Simulation summary

crystal  system  functional  proportion of Ti 3d character in the vertically ionised molecular orbital [%]  proportion of Ti 4s character in the vertically ionised molecular orbital [%]  residual weight of the vertically ionized orbital after projecting out the occupied free-atom shells [%]  √⟨r²⟩ of the orbital emptied upon vertical ionization [Å]
gaseous TiEtCl2  name: dichloro(ethyl)titanium  ωB97M-V//ωB97X-D3(BJ)  81  8  5  1.2